First-principles data

monoclinic Hg2SnTe4Tl2 in C2/m was studied in PET-OMAD-S (machine-learned potential), where its lowest zone-center optical phonon frequency (negative if imaginary) equals 22.05 cm-1.